magnesium zinc oxide MgZnO2 (space group R3m), (11-20) face, film 4.9 angstroms in thickness / DFT (PBE) / ionization potential (IP) 5.5 eV
tungsten molybdenum silicide W3MoSi8 (space group P2/m), Al replacing Si (site 4 of 4), 1 out of 16 / MACE-MPA-0 (machine-learned potential) / substitutional energy 0.3 eV
2H-S2Sn (space group P-3m1), isolated sheet, 2-layer slab / r2SCAN+D3(BJ) / ionization potential (IP) 7.0 eV [measured: S2Sn (P-3m1): ionisation energy 6.54 eV]
Nb-Rh compound NbRh (space group P4/mmm), Mo replacing Nb, 1 out of 16 / DFT-LDA / average DOS within approximately ±0.4 eV of the Fermi level 0.833 states/eV per atom